Calculated properties

Calculations on the reaction O-H* + SiMe3(NC4H8) → O-SiMe2(NC4H8)* + CH4 (first ligand exchange) on a-SiO2 surface, OH coverage 4.1 nm⁻² (1.45 nm² slab cell) with ωB97M-V//r²SCAN+rVV10 (remark: not checked against measurements; one patch of a glass that a learned potential made; the reference surface relaxed to a lower form) yield an E_ads of the unreacted molecule (negative = bound) of -1.09 eV, a ΔE_rxn from the separated reactants to the separated products of -1.82 eV, a reaction energy ΔE, separated reactants → separated products, at the most favorable site found of -2.26 eV, a reaction energy from separated reactants to adsorbed products, before desorption of -1.95 eV and a desorption energy of the volatile product of 0.13 eV. Calculations on the reaction C2H2(g) → C2H2* (addition to dangling bonds; one C atom bonds to each site) at the two atoms of one dimer (bare Si and bare Si) on clean (001) surface of silicon with 2×1 periodicity (2.36 nm² slab cell) with HSE06-D3(BJ)//r²SCAN+rVV10 (remark: not checked against measurements; one of the step's bonds has already formed) yield an E_ads of the unreacted molecule (negative = bound) of -0.74 eV.